Simulation summary

When an N vacancy near the interface of SiO2 on the polar faces of GaN (1.3 Å into the GaN from interface 1, the Ga face, (0001), of GaN against SiO2) is calculated with HISS (remark: one site in one model; one charge is only metastable; the same calculation in HSE06 missed its lab check), the transition level above valence band of GaN (-2/-3) is 4.60 eV.

When V_N near the Al2O3/GaN(0001) interface (GaN side of interface 2, the N-face (000-1) of GaN facing Al2O3, 0.9 Å in, 1 Al and 3 Ga neighbours) is calculated with DFT (r2SCAN) (remark: one site in one model; not converged with the cell's size; the same calculation in HSE06 missed its lab check), the transition level above valence band of GaN (+3/+1) is 0.21 eV.